Calculated properties

| formula | space group | system | functional | remark | ionization energy [eV] |
|---|---|---|---|---|---|
| Sb2SSeTe | No. 6 | freestanding sheet, 2 layers thick | PBE+D3(BJ) | doubtful | 4.77 |